{"formula": "Mn1 Ni7", "sg": "Fm-3m, no. 225", "xc": "HSE06", "computed energy band gap [eV]": 0.00}